Calculated properties

* ordered Sn1.5Ge1.5N4 (P-6, No. 174): GGA-PBEsol (remark: doubtful) m_h* (harmonic average over directions) 1.718 m0